First-principles data

LiBiHf2O6 in R3 / LAK / calculated energy gap 3.67 eV
LaCo4Zn in P-6m2 / PBE / N(E) within ~0.4 eV of EF 1.161 states/eV per atom / spin polarization around the Fermi energy -59.79 % / largest single-site spin moment (m_max) 1.350 μ_B
ordered Ge0.8Si0.2 in C2/m, neutral germanium vacancy (site 1 of 4), simulation box of 30 atoms / PBE / average outward displacement of the defect's nearest neighbors -0.295 Å / largest atomic shift in the host crystal 0.371 Å
ordered Ga0.5Al0.5N in P3m1, neutral nitrogen vacancy (next to 1 Al and 3 Ga), 32-atom cell, μi = μi(pure element) / PET-OMat-S+D3(BJ) (machine-learned potential) / formation energy E_f 3.40 eV
CuZr2 in C2/m / r²SCAN / N(E) within ~0.4 eV of EF 0.926 states/eV per atom
MoRu3 (0001) in P63/mmc, 12.9 Å slab / PBEsol (remark: doubtful: it includes the strain energy of another functional's geometry) / surface energy γ 2.77 J m-2
Si4GeC3 in P-43m, neutral Si vacancy, 32-atom cell, from the pure elements / RPBE (remark: doubtful: it includes the strain energy of another functional's geometry) / formation energy E_f 0.62 eV
InGaZnO4 in R3m, phosphorus substituting for oxygen (next to 1 Ga and 3 In), 1/16 substitution / PBEsol / calculated gap between the highest occupied and lowest unoccupied levels 0.000 eV